* TlGdSe$_2$ [#227]: r²SCAN bulk modulus 46 GPa
* Be$_2$SiO$_4$ (beryllium silicate) [#2]: r²SCAN net magnetization 0.00 μ_B/atom
* Au4Ti11N8 [R-3m]: r²SCAN net magnetization 0.00 μ_B/atom
* Sm$_2$MnAlO$_6$ [#14]: r2SCAN+U density 7.14 g/cm3, energy above the lowest-energy combination of other phases 31 meV atom⁻¹
* Ag$_2$BeSnS$_4$ [#82]: r²SCAN computed band-gap energy 1.41 eV
* ZrNb2C2 [R-3m], neutral C vacancy, C-rich: r²SCAN E$_f$ 1.69 eV
* Li$_4$CaO(114) surface [#139]: r²SCAN (remark: perhaps lowered by a distortion) E$_{surf}$ 0.55 J/m²
* RbPbLaF$_6$ [#44]: r2SCAN+U computed minimum direct band gap 5.87 eV
* Ca$_2$As$_2$O$_5$ [#62]: r²SCAN net magnetization 0.00 μ_B/atom
* CaNiO$_2$ [#166]: r2SCAN+U formation energy from the elements -2.21 eV per atom
* InAsO$_4$ (indium(III) arsenate) [#60]: the study of doping limits (r2SCAN, against HSE06's band edges) p-type dopability limit above the valence band edge 1.23 eV, n-type Fermi-level pinning position below the conduction band edge -0.99 eV
* CsSrSb [#129]: HSE06+D3 net magnetization 0.00 μ_B/atom
* Sr$_2$Sn [#189]: HSE computed minimum direct band gap 0.06 eV, computed fundamental gap including spin–orbit effects 0.00 eV
* Ca$_2$Y$_8$Th$_2$C$_{15}$ [#10]: GGA-PBEsol bulk modulus 101 GPa
* Ru$_2$ZnSn(103) surface [#123]: r2SCAN+rVV10 E$_{surf}$ 1.96 J/m²
* CaCoRuSi$_2$ [#119]: r²SCAN formation energy from the elements -0.66 eV per atom
* LiZr$_4$Zn$_7$ [#10]: r²SCAN net magnetization 0.37 μ_B/atom
* LiZr$_2$TaN$_4$ [#123], hydrogen interstitial: r²SCAN E$_b$ of one added H atom -0.72 eV, relaxation volume Ω$_{rel}$ of an interstitial hydrogen atom 3.4 Å^3, change in the cell's net magnetic moment due to a single hydrogen interstitial 0.00 Bohr magnetons
* ZnTa$_3$Te$_6$ [#182]: r²SCAN density 8.87 g/cm3, energy above the lowest-energy combination of other phases 130 meV atom⁻¹, energy of cohesion 4.22 eV per atom, DOS at E$_F$ 0.36 per eV per atom
* Y2Hf3N6 [C2/m], (131) surface: r²SCAN valence band maximum below the vacuum level 3.83 eV
* CuIn2AsS2 [I-4m2]: HSE computed band-gap energy 0.64 eV
* Cs$_3$Ga$_{13}$As$_{10}$ [#148]: r2SCAN+rVV10 density 5.42 g/cm3, energy above the lowest-energy combination of other phases 36 meV atom⁻¹, energy of cohesion 3.19 eV per atom
* CuBi [#51]: r²SCAN density 10.05 g/cm3, energy above the lowest-energy combination of other phases 85 meV atom⁻¹, energy of cohesion 3.00 eV per atom, DOS at E$_F$ 0.29 per eV per atom
* YAgSe [#62]: HSE computed band-gap energy 0.00 eV